Calculated properties

Formula & System & Theory & Remark & Result \\
\hline
Hf-O bond breaking in the cluster Hf(OH)$_{3}$-OTi(OH)$_{3}$, modelling doped or mixed HfO$_{2}$, by HF$_{2}$⁻ in aqueous solution & 3 additional explicit water molecules, 1 M etchant, alternative to the lowest pathway found, incoming group binds to the metal first & ωB97M-V/SMD//B3LYP-D4 & this method missed its lab check; the metal has fewer neighbors than in many solids, so may react far more easily than its film; the metal may hold too few waters; ωB97M-V's barriers on metals are below measured ones; forms with a further bridge, which can be much lower, were left out & overall free-energy barrier ΔG‡ (25 °C, largest climb from the reactants or any earlier minimum) 70.7 kJ mol⁻¹ \\
H$_{3}$PO$_{4}$-assisted hydrolysis of the Si-H bond of Si(OSiH$_{3}$)$_{2}$(SiH$_{3}$)-H in aqueous solution (cluster model of silicon's native oxide) & 3 additional explicit water molecules, 1 M etchant, associative mechanism & r²SCAN-D4/SMD//B3LYP-D4 & this method missed its lab check & overall free-energy barrier ΔG‡ (25 °C, largest climb from the reactants or any earlier minimum) 79.2 kJ mol⁻¹; log10 of the per-bond transition state theory rate in s⁻¹ at 25 °C in 1 M etchant -1.1 \\
the aqueous oxidation of the Ge-H bond of GeH2(SiH3)-H (a cluster model of SiGe) by H2O2 with NH3 & 3 further explicit waters, etchant at 1 mol/L, its parts already together, one-step oxidation & r²SCAN-D4/SMD//B3LYP-D4 & this method missed its lab check; B3LYP-D4 and ωB97M-V disagree, so the saddle may be misplaced; ωB97M-V's barriers for Ge and SiGe are far above those from measured etch rates & overall free-energy barrier ΔG‡ (25 °C, largest climb from the reactants or any earlier minimum) 96.7 kJ mol⁻¹; log10 of the reaction rate per bond in 1/s from the Eyring equation at 25 °C with the preassociated etchant complex at 1 M -4.1 \\
Al–Sb bond scission in AlCl2(H2O)-SbH2, a molecular model of AlSb, via acidic hydrolysis with H3O⁺ in water & 3 additional explicit waters, 1 M etchant, alternative (not the lowest) path, hydrolysis & PBE0-D3(BJ)/SMD//B3LYP-D4 & this method missed its lab check; the metal has fewer neighbors than in many solids, so may react far more easily than its film; the metal may hold too few waters; ωB97M-V's barriers on metals are below measured ones & overall free-energy barrier ΔG‡ (25 °C, largest climb from the reactants or any earlier minimum) 48.7 kJ mol⁻¹ \\
the aqueous cleavage of the Ge-Si bond of Ge(OH)-Si at a corner of a ten-atom cage cut from silicon and capped with H, as on a (111) face, with Si elsewhere (a cluster model of SiGe) by OH⁻ & 3 further explicit waters, etchant at 1 mol/L, an alternative to the lowest path found, associative path & LC-ωPBE-D3(BJ)/SMD//B3LYP-D4 & this method missed its lab check; ωB97M-V's barriers for Ge and SiGe are far above those from measured etch rates & overall free-energy barrier ΔG‡ (25 °C, largest climb from the reactants or any earlier minimum) 117.4 kJ mol⁻¹ \\
aqueous oxidation of the Si-Si bond of SiF-Si at a corner of a ten-atom cage cut from silicon and capped with H, as on a (111) face (a cluster model of silicon) by H2O2 with F⁻ & nonconcerted oxidation, 3 additional explicit H₂O, 1 M preformed etchant complex & LC-ωPBE-D3(BJ)/SMD//B3LYP-D4 & this method missed its lab check & overall free-energy barrier ΔG‡ (25 °C, largest climb from the reactants or any earlier minimum) 90.5 kJ mol⁻¹; log10 of the reaction rate per bond in 1/s from the Eyring equation at 25 °C with the preassociated etchant complex at 1 M -3.1 \\
wet-etch step in which aqueous F⁻ together with NH$_{4}$⁺ breaks the Ge-Si bond of GeH$_{3}$-SiH$_{3}$ (cluster model for SiGe) & 1 M pre-complexed etchant, +3 explicit H2O, direct reaction, no adduct formed & ωB97M-V/SMD//B3LYP-D4 & this method missed its lab check; rough, as its top isn't a saddle; ωB97M-V's barriers for Ge and SiGe are far above those from measured etch rates & overall free-energy barrier ΔG‡ (25 °C, largest climb from the reactants or any earlier minimum) 163.3 kJ mol⁻¹; log10 of the reaction rate per bond in 1/s from the Eyring equation at 25 °C with the preassociated etchant complex at 1 M -15.8 \\
Si-C scission of Si(OH)$_{3}$-CF$_{3}$ by F⁻ in water, modelling a low-k film before or after plasma exposure & 3 additional explicit water molecules, 1 M etchant, associative mechanism & r²SCAN-D4/SMD//B3LYP-D4 & this method missed its lab check & overall free-energy barrier ΔG‡ (25 °C, largest climb from the reactants or any earlier minimum) 67.8 kJ mol⁻¹; log10 of the per-bond transition state theory rate in s⁻¹ at 25 °C in 1 M etchant 0.9 \\
breaking of the Hf-O bond by HF(aq) in hafnium silicate modeled as the cluster Hf(OSiH$_{3}$)$_{2}$(OH)-OSiH$_{3}$ & 3 additional explicit H₂O, etchant at 1 mol L⁻¹, path starting with binding of the new group at the metal center & PBE0-D3(BJ)/SMD//B3LYP-D4 & this method missed its lab check; the metal has fewer neighbors than in many solids, so may react far more easily than its film; the metal may hold too few waters; ωB97M-V's barriers on metals are below measured ones; forms with a further bridge, which can be much lower, were left out & overall free-energy barrier ΔG‡ (25 °C, largest climb from the reactants or any earlier minimum) 64.7 kJ mol⁻¹; log10 of the per-bond transition state theory rate in s⁻¹ at 25 °C in 1 M etchant 1.5 \\
the aqueous cleavage of the Ge-Ge bond of Ge(OH)3-GeH3 (a cluster model of germanium) by HF2⁻ with NH4⁺ & 3 further explicit waters, etchant at 1 mol/L, its parts already together, an alternative to the lowest path found, direct path with no adduct & LC-ωPBE-D3(BJ)/SMD//B3LYP-D4 & this method missed its lab check; ωB97M-V's barriers for Ge and SiGe are far above those from measured etch rates & overall free-energy barrier ΔG‡ (25 °C, largest climb from the reactants or any earlier minimum) 166.2 kJ mol⁻¹ \\
splitting of Zn(OH)(H$_{2}$O)$_{2}$-OIn(OH)$_{2}$(H$_{2}$O) at the Zn-O linkage by aqueous H$_{3}$PO$_{4}$ etchant (cluster model for IGZO, ITO and other In, Ga, Zn or Sn oxides) & 3 additional explicit H₂O, etchant at 1 mol L⁻¹, path starting with binding of the new group at the metal center & LC-ωPBE-D3(BJ)/SMD//B3LYP-D4 & this method missed its lab check; a lower path may exist; the metal has fewer neighbors than in many solids, so may react far more easily than its film; the metal may hold too few waters; ωB97M-V's barriers on metals are below measured ones; forms with a further bridge, which can be much lower, were left out & overall free-energy barrier ΔG‡ (25 °C, largest climb from the reactants or any earlier minimum) 33.2 kJ mol⁻¹; log10 of the per-bond transition state theory rate in s⁻¹ at 25 °C in 1 M etchant 7.0 \\
cleavage of the Si–O bond by H$_{3}$PO$_{4}$ in water for the Si(OH)F$_{2}$-OSiH$_{3}$ cluster model of SiO$_{2}$ & no extra explicit waters, [etchant] = 1 mol/L, by an associative mechanism & ωB97M-V/SMD//B3LYP-D4 & this method missed its lab check & overall free-energy barrier ΔG‡ (25 °C, largest climb from the reactants or any earlier minimum) 54.4 kJ mol⁻¹; log10 of the per-bond transition state theory rate in s⁻¹ at 25 °C in 1 M etchant 3.3; log10 of the bimolecular Eyring rate constant per bond (L mol⁻¹ s⁻¹, 25 °C, dilute limit) 3.3 \\
Si–N bond breaking mediated by two HF in the SiCN model compound Si(CH$_{3}$)$_{2}$(NH$_{2}$)-NHSiH$_{3}$ in water & with 3 extra water molecules treated explicitly, 1 mol L⁻¹ preassembled etchant, via an associative pathway & ωB97M-V/SMD//B3LYP-D4 & this method missed its lab check; ωB97M-V's Si-N barriers are far below those from measured etch rates & overall free-energy barrier ΔG‡ (25 °C, largest climb from the reactants or any earlier minimum) 33.4 kJ mol⁻¹; log10 of the reaction rate per bond in 1/s from the Eyring equation at 25 °C with the preassociated etchant complex at 1 M 6.9 \\
the aqueous cleavage of the In-O bond of InCl2(H2O)-OIn(OH)2(H2O) (a cluster model of In2O3) by OH⁻ & 3 further explicit waters, etchant at 1 mol/L, hydrolysis & r²SCAN-D4/SMD//B3LYP-D4 & this method missed its lab check; the metal has fewer neighbors than in many solids, so may react far more easily than its film; the metal may hold too few waters; ωB97M-V's barriers on metals are below measured ones; forms with a further bridge, which can be much lower, were left out & overall free-energy barrier ΔG‡ (25 °C, largest climb from the reactants or any earlier minimum) 27.2 kJ mol⁻¹; log10 of the per-bond transition state theory rate in s⁻¹ at 25 °C in 1 M etchant 8.0 \\
HF$_{2}$⁻ etching of the Si-H bond of the Si(CH$_{3}$)$_{3}$-H cluster (model for H-rich SiC or SiCO) in water & direct mechanism with no adduct intermediate, 3 additional explicit waters, etchant concentration 1 mol/L & ωB97M-V/SMD//B3LYP-D4 & this method missed its lab check & overall free-energy barrier ΔG‡ (25 °C, largest climb from the reactants or any earlier minimum) 96.2 kJ mol⁻¹; log10 of the per-bond transition state theory rate in s⁻¹ at 25 °C in 1 M etchant -4.1; log10 of the bimolecular Eyring rate constant per bond (L mol⁻¹ s⁻¹, 25 °C, dilute limit) -4.1 \\
Si-H bond of Si(OSiH$_{3}$)(SiH$_{3}$)$_{2}$-H, a model cluster for native silicon oxide, oxidized by aqueous H$_{2}$O$_{2}$ with added NH$_{3}$ & nonconcerted oxidation, 3 additional explicit H₂O, 1 M preformed etchant complex & r²SCAN-D4/SMD//B3LYP-D4 & this method missed its lab check & overall free-energy barrier ΔG‡ (25 °C, largest climb from the reactants or any earlier minimum) 32.1 kJ mol⁻¹; log10 of the reaction rate per bond in 1/s from the Eyring equation at 25 °C with the preassociated etchant complex at 1 M 7.2 \\
cleavage of the Si–Ge bond by HF in water for the Si(GeH$_{3}$)(OH)$_{2}$-GeH$_{3}$ cluster model of SiGe & no further explicit waters, etchant at 1 mol/L, an alternative to the lowest path found, dissociative path & PBE0-D3(BJ)/SMD//B3LYP-D4 & this method missed its lab check; ωB97M-V's barriers for Ge and SiGe are far above those from measured etch rates & overall free-energy barrier ΔG‡ (25 °C, largest climb from the reactants or any earlier minimum) 162.4 kJ mol⁻¹ \\
H$_{3}$PO$_{4}$ cleavage of the Si-O bond in Si(CH$_{2}$OH)(OH)$_{2}$-OSiH$_{3}$, a cluster model of a low-k film or silane monolayer, in aqueous solution & extra explicit waters: 3, etchant: 1 M, mechanism: associative, path: alternative to the lowest found & PBE0-D3(BJ)/SMD//B3LYP-D4 & this method missed its lab check & overall free-energy barrier ΔG‡ (25 °C, largest climb from the reactants or any earlier minimum) 67.4 kJ mol⁻¹ \\
neutral hydrolysis in water of the Si–C linkage in Si(OH)$_{3}$–CH$_{2}$F (cluster model of a low-k film as made or after plasma exposure) & associative route in pure H₂O, 3 explicit waters in addition to the reactants & ωB97M-V/C-PCM//B3LYP-D4 & this method missed its lab check & overall free-energy barrier ΔG‡ (25 °C, largest climb from the reactants or any earlier minimum) 181.8 kJ mol⁻¹; log10 of the Eyring rate constant per bond (s⁻¹) in pure water at 25 °C -19.1 \\
aqueous cleavage of the B-O bond of BF2-OSi(OH)3 (a cluster model of borosilicate glass) by F⁻ with NH4⁺ & with 3 extra water molecules treated explicitly, 1 mol L⁻¹ preassembled etchant, via an associative pathway & ωB97M-V/C-PCM//B3LYP-D4 & this method missed its lab check & ΔG‡(25 °C, largest rise from reactants or any earlier minimum, incl. off-path) 107.2 kJ mol⁻¹; log10 of the reaction rate per bond in 1/s from the Eyring equation at 25 °C with the preassociated etchant complex at 1 M -6.0 \\
Zr–N bond-breaking reaction of Zr(OH)$_{3}$-NH$_{2}$ (a cluster representing an oxidized zirconium nitride surface) with F⁻ in water & 3 additional explicit H₂O, etchant at 1 mol L⁻¹, path starting with binding of the new group at the metal center & ωB97M-V/C-PCM//B3LYP-D4 & this method missed its lab check; the metal has fewer neighbors than in many solids, so may react far more easily than its film; the metal may hold too few waters; ωB97M-V's barriers on metals are below measured ones & overall free-energy barrier ΔG‡ (25 °C, largest climb from the reactants or any earlier minimum) 46.8 kJ mol⁻¹; log10 of the per-bond transition state theory rate in s⁻¹ at 25 °C in 1 M etchant 4.6 \\
aqueous cleavage of the Si-N bond of Si(OPO(OH)2)(OH)2-NHSiH3 (a cluster model of nitride in phosphoric acid) by F⁻ with NH4⁺ & with 3 extra water molecules treated explicitly, 1 mol L⁻¹ preassembled etchant, via an associative pathway & PBE0-D3(BJ)/SMD//B3LYP-D4 & this method missed its lab check; a deeper minimum may come first, from which it would be higher; ωB97M-V's Si-N barriers are far below those from measured etch rates & overall free-energy barrier ΔG‡ (25 °C, largest climb from the reactants or any earlier minimum) 42.9 kJ mol⁻¹; log10 of the reaction rate per bond in 1/s from the Eyring equation at 25 °C with the preassociated etchant complex at 1 M 5.3 \\
H$_{3}$PO$_{4}$-assisted aqueous-phase reaction GeH(GeH$_{3}$)(OH)-GeH$_{3}$ + H2O (Ge–Ge cleavage, Ge cluster model) & 3 additional explicit H₂O, etchant at 1 mol L⁻¹, alternative pathway (direct, no adduct) rather than the lowest found & ωB97M-V/SMD//B3LYP-D4 & this method missed its lab check; the vibrations don't confirm a saddle; ωB97M-V's barriers for Ge and SiGe are far above those from measured etch rates & overall free-energy barrier ΔG‡ (25 °C, largest climb from the reactants or any earlier minimum) 153.2 kJ mol⁻¹ \\
acid hydrolysis of the Si–Si bond in the silicon cluster model Si(SiH$_{3}$)$_{2}$F-SiH$_{3}$ by H$_{3}$O⁺ in aqueous solution & associative pathway, second alternative to the lowest one located, 3 additional explicit waters, etchant concentration 1 mol/L & DLPNO-CCSD(T)/CBS//B3LYP-D4 plus ωB97M-V/SMD solvation & this method missed its lab check; probably too high, as the hydronium must stay beside the bond & overall free-energy barrier ΔG‡ (25 °C, largest climb from the reactants or any earlier minimum) 182.6 kJ mol⁻¹ \\
Ga-As bond oxidation in an aqueous medium with H$_{2}$O$_{2}$ as the oxidizing agent (GaAs represented by a Ga(OH)$_{2}$(H$_{2}$O)-AsH$_{2}$ cluster) & +6 explicit H2O, 1 M etchant, 1-step oxidation, alternative to the lowest route found & LC-ωPBE-D3(BJ)/SMD//B3LYP-D4 & this method missed its lab check; a closed shell was kept, though an open one is lower; the metal has fewer neighbors than in many solids, so may react far more easily than its film; the metal may hold too few waters; ωB97M-V's barriers on metals are below measured ones & overall free-energy barrier ΔG‡ (25 °C, largest climb from the reactants or any earlier minimum) 163.5 kJ mol⁻¹ \\
oxidative attack of aqueous ClO⁻ on the Si–H bond of SiH$_{3}$-H & 3 additional explicit water molecules, 1 M etchant, stepwise oxidation & ωB97M-V/SMD//B3LYP-D4 & this method missed its lab check; only the oxidant's O transfer was searched, and its Cl transfer may be much faster & overall free-energy barrier ΔG‡ (25 °C, largest climb from the reactants or any earlier minimum) 93.8 kJ mol⁻¹; log10 of the per-bond transition state theory rate in s⁻¹ at 25 °C in 1 M etchant -3.6; log10 of the bimolecular Eyring rate constant per bond (L mol⁻¹ s⁻¹, 25 °C, dilute limit) -3.6 \\
H$_{3}$O⁺-mediated In–N bond hydrolysis in InF$_{2}$(H$_{2}$O)–NHIn(OH)$_{2}$(H$_{2}$O) (InN cluster model) in aqueous solution & 1 M etchant, +3 explicit H2O, hydrolytic cleavage & LC-ωPBE-D3(BJ)/SMD//B3LYP-D4 & this method missed its lab check; the metal has fewer neighbors than in many solids, so may react far more easily than its film; the metal may hold too few waters; ωB97M-V's barriers on metals are below measured ones; forms with a further bridge, which can be much lower, were left out & overall free-energy barrier ΔG‡ (25 °C, largest climb from the reactants or any earlier minimum) 77.8 kJ mol⁻¹; log10 of the per-bond transition state theory rate in s⁻¹ at 25 °C in 1 M etchant -0.8 \\
cleavage of the Ge–Si bond by HF in water for the Ge(SiH$_{3}$)(OH)$_{2}$-SiH$_{3}$ cluster model of SiGe & extra explicit waters: 4, etchant: 1 M, mechanism: associative, path: alternative to the lowest found & ωB97M-V/SMD//B3LYP-D4 & this method missed its lab check; ωB97M-V's barriers for Ge and SiGe are far above those from measured etch rates & overall free-energy barrier ΔG‡ (25 °C, largest climb from the reactants or any earlier minimum) 149.3 kJ mol⁻¹ \\
acidic H$_{3}$O⁺-promoted hydrolysis of GeH(GeH$_{3}$)(OH)-GeH$_{3}$ in water breaking the Ge-Ge bond (cluster model of Ge) & direct mechanism with no adduct intermediate, 3 additional explicit waters, etchant concentration 1 mol/L & PBE0-D3(BJ)/SMD//B3LYP-D4 & this method missed its lab check; probably too high, as the hydronium must stay beside the bond; ωB97M-V's barriers for Ge and SiGe are far above those from measured etch rates & overall free-energy barrier ΔG‡ (25 °C, largest climb from the reactants or any earlier minimum) 168.3 kJ mol⁻¹; log10 of the per-bond transition state theory rate in s⁻¹ at 25 °C in 1 M etchant -16.7 \\
the aqueous cleavage of the Zn-O bond of Zn(OH)(H2O)2-OZn(OH)(H2O)2 (a cluster model of an oxide of In, Ga, Zn or Sn, such as IGZO or ITO) by two HF & 3 further explicit waters, etchant at 1 mol/L, its parts already together, an alternative to the lowest path found, a path on which the metal first binds the new group & ωB97M-V/C-PCM//B3LYP-D4 & this method missed its lab check; the metal has fewer neighbors than in many solids, so may react far more easily than its film; the metal may hold too few waters; ωB97M-V's barriers on metals are below measured ones; forms with a further bridge, which can be much lower, were left out & overall free-energy barrier ΔG‡ (25 °C, largest climb from the reactants or any earlier minimum) 53.6 kJ mol⁻¹ \\
breaking of the zinc–oxygen bond by aqueous HF$_{2}$⁻ in the Zn(OH)(H$_{2}$O)$_{2}$–OSn(OH)$_{3}$ cluster model of indium, gallium, zinc or tin oxide (for example IGZO or ITO) & 3 additional explicit water molecules, 1 M etchant, alternative to the lowest pathway found, incoming group binds to the metal first & ωB97M-V/SMD//B3LYP-D4 & this method missed its lab check; the metal has fewer neighbors than in many solids, so may react far more easily than its film; the metal may hold too few waters; ωB97M-V's barriers on metals are below measured ones; forms with a further bridge, which can be much lower, were left out & overall free-energy barrier ΔG‡ (25 °C, largest climb from the reactants or any earlier minimum) 42.4 kJ mol⁻¹ \\
splitting of the silicon–chlorine bond of Si(SiH$_{3}$)$_{3}$–Cl (a cluster mimicking silicon etched with a halogen) by HF$_{2}$⁻ in water & no extra explicit waters, [etchant] = 1 mol/L, by an associative mechanism & PBE0-D3(BJ)/SMD//B3LYP-D4 & this method missed its lab check; rough, as its top isn't a saddle; with so few waters the barrier may be far off & overall free-energy barrier ΔG‡ (25 °C, largest climb from the reactants or any earlier minimum) 31.4 kJ mol⁻¹; log10 of the per-bond transition state theory rate in s⁻¹ at 25 °C in 1 M etchant 7.3 \\